When Pt8NiPd in P4/m, #83 (-1.6% biaxial strain in the (001) plane) is calculated with EAM (force field), the lowest optical phonon frequency at Γ (imaginary shown as negative) is 83.94 1/cm.

We ran TPSSh on NaCrTiS4 in Cm, #8 and found that its maximum site-projected spin moment is 2.921 μB.

We ran r2SCAN+rVV10 on NaTlS in P4/nmm, #129 and found that its density is 5.810 g/cm³, its average nearest-neighbour interatomic distance is 2.803 angstrom, its unit-cell edge length a is 4.681 angstrom, its unit cell dimension c is 6.767 angstrom and its average distance from the Na site to its 8 nearest neighbors is 3.055 angstrom.

We ran r2SCAN+SOC on ordered TlSi0.25Ge0.75P in Cm, #8 and found that its volume is 25 A^3/atom.

When Y2TiRh3 in P4/mmm, #123 is calculated with DFT-PBEsol, the computed band-gap energy is 0.0 eV.

When Zn3GaAlS6 in R3m, #160 is calculated with MACE-MPA-0 (machine-learned potential), the arithmetic mean of the Voigt and Reuss shear moduli is 27.93 GPa, the VRH Young's modulus is 73.79 GPa, the c11 is 114.2 GPa, the c12 is 55.81 GPa, the c13 is 41.39 GPa and the c33 is 113.6 GPa.

When Ba2GaSbO6 in Fm-3m, #225 is calculated with DFT-r2SCAN, the density is 7.132 g/cm³, the average nearest-neighbour interatomic distance is 2.175 angstrom, the unit-cell edge length a is 8.060 angstrom and the average distance from the Sb site to its 6 nearest neighbors is 2.004 angstrom.

When FeRh2In in R-3m, #166 (+2% biaxial strain in the (0001) plane, other dimensions held) is calculated with DFT-r2SCAN (remark: not the ground state), the N(E) within ~0.4 eV of EF is 0.616 states/eV per atom, the maximum zone-centre vibrational frequency of the computational cell is 199.3 1/cm, the maximum site-projected spin moment is 3.586 μB, the energy relative to the unstrained structure is 15.61 meV atom⁻¹ and the half-trace of the in-plane stress tensor (compression negative) is 7.926 GPa.

We ran DFT-r2SCAN on Hf2N in I41/amd and found that its N(E) within ~0.2 eV of EF is 0.409 states/eV per atom, its Drude plasma energy ħω_p averaged over directions is 3.659 eV, its c-axis unscreened plasma energy is 4.082 eV, its orientation-averaged ρλ product is 17.08 10⁻¹⁶ Ω m², its ρλ figure of merit for basal-plane transport is 17.05 10⁻¹⁶ Ω m² and its c-axis resistivity–mean free path product is 17.15 10⁻¹⁶ Ω m².

We ran r2SCAN+SOC on Li3Ag2AuAt6 in P31m, #157 (remark: doubtful: it includes the strain energy of another functional's geometry) and found that its formation energy is -0.5 eV per atom.

When Zr4InN2S in P-6m2 is calculated with DFT-r2SCAN, the phonon-limited in-plane resistivity ρab at room temperature is 25.59 micro-ohm cm, the c-axis electron-phonon resistivity at room temperature is 83.06 micro-ohm cm, the total EPC strength λ is 0.448 and the conduction-electron mean free path at room temperature is 5.770 nm.

We ran DFT-PBEsol on B20 RuGe (-1% uniaxial strain along [001]) and found that its energy relative to the unstrained structure is 0.715 meV atom⁻¹ and its σ (uniaxial, tension positive) is -1.647 GPa.